ordered Hf0.5Zr0.5MnRhGe [P-4m2, #115] by HSE => mixing energy relative to ZrMnRhGe and HfMnRhGe in the F-43m structure -0.406 meV/atom